First-principles data

formula; symmetry; functional; remark; highest optical phonon frequency at Γ [cm⁻¹]
BaCaHf2O6; #107; MACE-MPA-0 (machine-learned potential); without LO-TO splitting; 796